{"formula": "CaLaGa3", "sg": "Cmcm", "xc": "r²SCAN", "σ_abs/V for a small spherical nanoparticle in water at λ = 400–700 nm [μm²/μm³]": 17, "σ_abs/V for a small spherical nanoparticle in water at λ = 700–1350 nm [μm²/μm³]": 6.4}